First-principles data

formula  symmetry  system  experimental value  functional  remark  ΔHf [eV/atom]
HfZr4C4  I4/m, No. 87  -  -  r2SCAN+SOC  doubtful: it includes the strain energy of another functional's geometry  -0.99
Ti8Ni2CuAg  I4/mmm, No. 139  -  -  optPBE-vdW  -  -0.20
TaSn2PtSe8  P3m1  -  -  rev-vdW-DF2  -  -0.40
RbKSb2S4  C2  -  -  r2SCAN+D3(BJ)  -  -0.93
Mg2CdHg5Se2Te6  P1, No. 1  -  -  DFT (r2SCAN)  -  -0.46
W2RuPt  I4/mmm, No. 139  -  -  rev-vdW-DF2  doubtful: it includes the strain energy of another functional's geometry  -0.16
Fe4Si3Ge5  C2, No. 5  -  -  PET-OMat-S (machine-learned potential)  -  -0.06
BaSrLi2Bi2Te6  Pm, No. 6  -  -  DFT (LDA)  doubtful: it includes the strain energy of another functional's geometry  -0.89
MnAl (manganese aluminum)  I4_1/amd, No. 141  -  MnAl (phase not stated): formation enthalpy -43.4 kJ/mol, or -0.225 eV/atom  MS1  doubtful: it includes the strain energy of another functional's geometry  -0.24
ScTi2PtN  I4/mcm, No. 140  -  -  optB88-vdW  doubtful: it includes the strain energy of another functional's geometry  -1.47
Al8N2P4SbAs  Amm2, No. 38  -  -  hybrid DFT (HSE06)  doubtful: it includes the strain energy of another functional's geometry  -0.65
Fe2Co5Ni3  P3m1, No. 156  -  -  AM05  doubtful: it includes the strain energy of another functional's geometry  0.03
Cs2AgPbBr6  I4/m, No. 87  -  -  SevenNet-0 (machine-learned potential)  -  -1.25
AuAsTe  Pca2_1, No. 29  2D sheet, 1 layer  -  PET-MAD-S 1.6 (machine-learned potential)  doubtful: it includes the strain energy of another functional's geometry  0.00
Ge2Bi2Se5  Cm  -  -  DFT (PBEsol)  -  -0.27
BaCaZnP2  Cmc2_1, No. 36  -  -  DFT (PBEsol)  -  -1.01
Fe5Ni6Ga  C2/m, No. 12  -  -  hybrid DFT (HSE06)  doubtful: it includes the strain energy of another functional's geometry  -0.19
Cs2RbFeF6  Fm-3m, No. 225  -  -  DFT (PBEsol)  -  -2.61
Pd10SeS  P-1, No. 2  -  -  DFT (r2SCAN)  -  -0.09
HfVZrCrN4  Pmm2, No. 25  -  -  hybrid DFT (HSE06)  -  -1.42
BaTiS4  C2/c  -  -  optB86b-vdW  doubtful: it includes the strain energy of another functional's geometry  -1.48
Au4Ag2Sn3  C2/m, No. 12  -  -  DFT (PBEsol)  -  -0.09
PtZn4Co4  Cm, No. 8  -  -  PET-OMat-S (machine-learned potential)  -  -0.04
Pb4S3Se  P2_1/m, No. 11  -  -  DFT (r2SCAN)  -  -0.68